Simulation summary

## rhombohedral YOF [#166], selenium-for-fluorine substitution
DD-RSH-CAM results
remark: the host's gap may be too wide; this method missed its lab check
transition level (−/+) above E_v: 3.79 eV
transition level (−/+) below E_c: 4.74 eV

## wurtzite ZnO [P63mc], As on O's site, net spin 1 μB at charge 0 and 0 μB at charge -1
DD-r²SCAN results
acceptor ionization energy (−/0): 2.43 eV
acceptor level (−/0) below E_c: 0.92 eV
experimental value: ZnO (P63mc): defect level above the valence band 180 meV (for As, acceptor, from temperature dependence of photoluminescence), defect level above the valence band 115 meV (for As, As-related acceptor, shallower of two, photoluminescence)

## wurtzite AlN [P63mc], Al on N's site, net spin 2 μB at charge +2 and 3 μB at charge +1
HSE06 hybrid DFT results
double donor level (+/2+) above E_v: 2.75 eV
double donor level (+/2+) below E_c: 2.84 eV

## extra iridium atom in a borosilicate glass with four B to 15 Si atoms, mean over cells' lowest sites
HSE06 on r²SCAN geometries results
remark: not checked against measurements; the glass is a bond-switching model; inside a band
triple donor level (2+/3+) above E_v: -0.01 eV

## luzonite-type Ga0.75Al0.25As, barium-for-gallium substitution, an ordered alloy
r²SCAN with HSE06 band edges results
remark: this method missed its lab check
donor level (0/+) above E_v: 0.24 eV
donor ionization energy (0/+): 1.44 eV
acceptor ionization energy (−/0): 0.74 eV
acceptor level (−/0) below E_c: 0.93 eV

## hexagonal La2O3 [#164], chromium-for-lanthanum substitution, net spin 1 μB at charge +2 and 2 μB at charge +1
HSE06 hybrid DFT results
double donor level (+/2+) above E_v: 1.36 eV
double donor level (+/2+) below E_c: 3.88 eV

## ordered Mg0.5Zn0.5Se [#115], iron-for-magnesium substitution, an ordered alloy
HSE06 hybrid DFT results
remark: less sure for a partly filled d or f shell; the host's gap may be too narrow; this method missed its lab check
donor level (0/+) above E_v: 0.62 eV
donor ionization energy (0/+): 2.32 eV

## antiferrodistortive SrTiO3, mercury-for-titanium substitution, net spin 1 μB at charge -1 and 0 μB at charge -2
r2SCAN meta-GGA results
remark: one charge is never the lowest (negative U); depends on the cell's size; may include a distortion of the host itself; this method missed its lab check
double acceptor level (2−/−) above E_v: 0.61 eV
double acceptor level (2−/−) below E_c: 1.69 eV

## C-type Sc2O3, zirconium-for-scandium substitution complexed with a zirconium-for-scandium substitution, in its lowest form at each charge
r2SCAN meta-GGA results
remark: one charge would lose its carrier to a band; not checked against measurements
acceptor ionization energy (−/0): 4.62 eV
pressure coefficient of the (0/-1) transition level relative to the valence band maximum: 15 meV/GPa
pressure derivative of the (0/-1) level depth below the conduction-band minimum: -7 meV/GPa

## 4H-SiC [P63mc], Al on Si's site next to a vacancy of C, on the hexagonal site of C and the quasi-cubic site of Si, net spin 1 μB at charge 0 and 0 μB at charge -1
r2SCAN meta-GGA results
remark: the spin is unsure; this method missed its lab check
acceptor ionization energy (−/0): 2.09 eV
acceptor level (−/0) below E_c: 0.51 eV

## sinoite (Si2ON2), lithium-for-silicon substitution
HSE06 hybrid DFT results
remark: the host's gap may be too narrow
transition level (+/3+) above E_v: 0.63 eV

## ordered Hf0.5Zr0.5O2 [#4], manganese-for-hafnium substitution, an ordered alloy
DD-RSH-CAM results
remark: less sure for a partly filled d or f shell; this method missed its lab check
double acceptor level (2−/−) above E_v: 2.86 eV
double acceptor level (2−/−) below E_c: 3.86 eV

## Al7BN8 [#8], gold-for-boron substitution, an ordered alloy
DD-RSH-CAM results
remark: spin-orbit coupling matters here, and is left out; less sure for a partly filled d or f shell; a lower state may be missing
double donor level (+/2+) above E_v: 0.33 eV
double donor level (+/2+) below E_c: 5.57 eV
donor level (0/+) above E_v: 1.27 eV
donor ionization energy (0/+): 4.63 eV
acceptor ionization energy (−/0): 1.94 eV
acceptor level (−/0) below E_c: 3.95 eV

## Si2CN4 [Aea2], Ta on C's site
r²SCAN with HSE06 band edges results
remark: spin-orbit coupling matters here, and is left out; less sure for a partly filled d or f shell; the carriers may be the host's own; a charge may not be stable; the host's gap may be too narrow; this method missed its lab check
double acceptor level (2−/−) above E_v: 4.33 eV
double acceptor level (2−/−) below E_c: 1.44 eV

## hexagonal GaN, zinc-for-gallium substitution
DD-RSH-CAM results
remark: this method missed its lab check
donor level (0/+) above E_v: 0.18 eV
donor ionization energy (0/+): 3.46 eV

## zinc-blende GaAs [#216], tin-for-gallium substitution complexed with a nitrogen-for-arsenic substitution, in its lowest form at each charge
HSE06 hybrid DFT results
acceptor ionization energy (−/0): 1.10 eV
pressure coefficient of the (0/-1) transition level relative to the valence band maximum: 26 meV/GPa
pressure derivative of the (0/-1) level depth below the conduction-band minimum: 92 meV/GPa

## Si on Ge's site in free-standing monolayer GeS (puckered)
r²SCAN+rVV10 results
remark: an unsure charge correction; such values missed their lab check
transition level (2−/0) above E_v: 2.28 eV
transition level (2−/0) below E_c: -0.30 eV
vacuum-aligned ε(0/-2): -3.05 eV

## ordered In0.25Al0.75As [#215], phosphorus-for-aluminum substitution, an ordered alloy
r²SCAN with HSE06 band edges results
remark: a charge may not be stable
double acceptor level (2−/−) above E_v: 2.14 eV
double acceptor level (2−/−) below E_c: 0.01 eV

## zinc-blende BN, beryllium-for-boron substitution complexed with a beryllium-for-boron substitution, in its lowest form at each charge
HSE06 hybrid DFT results
remark: the spin is unsure; not checked against measurements
acceptor ionization energy (−/0): 0.17 eV
pressure coefficient of the (0/-1) transition level relative to the valence band maximum: 1 meV/GPa
pressure derivative of the (0/-1) level depth below the conduction-band minimum: 3 meV/GPa

## monoclinic As2Se3 [#14], iridium-for-arsenic substitution, on the 4e site with 3 Se neighbours at a mean 2.43 Å
r²SCAN+rVV10 with HSE06 band edges results
remark: a lower state may be missing; spin-orbit coupling matters here, and is left out; less sure for a partly filled d or f shell; a charge may not be stable
triple acceptor level (3−/2−) above E_v: 1.71 eV
triple acceptor level (3−/2−) below E_c: 0.28 eV

## ceria (CeO2) [#225], bismuth-for-cerium substitution
r²SCAN with HSE06 band edges results
remark: spin-orbit coupling matters here, and is left out; r2SCAN misplaces the host's 4f levels; the host's gap may be too narrow; this method missed its lab check
transition level (−/+) above E_v: 1.35 eV
transition level (−/+) below E_c: 2.28 eV

## diamond cubic Si [Fd-3m], Zn on Si's site next to interstitial Fe, in its lowest form at each charge
DD-r²SCAN results
acceptor ionization energy (−/0): 0.70 eV
pressure coefficient of the (0/-1) transition level relative to the valence band maximum: -11 meV/GPa
pressure derivative of the (0/-1) level depth below the conduction-band minimum: -6 meV/GPa

## Si on W's site beside a vacancy of S in free-standing monolayer 2H-WS2
rev-vdW-DF2 results
remark: such values missed their lab check
double acceptor level (2−/−) above E_v: 2.22 eV
double acceptor level (2−/−) below E_c: -0.36 eV
vacuum-aligned ε(-1/-2): -3.71 eV

## cubic Y2O3 [Ia-3], Co on Y's site, on the Y site with 6 O neighbours at a mean 2.28 Å, net spin 4 μB at charge 0 and 3 μB at charge -1
DD-r²SCAN results
acceptor ionization energy (−/0): 2.68 eV
acceptor level (−/0) below E_c: 4.14 eV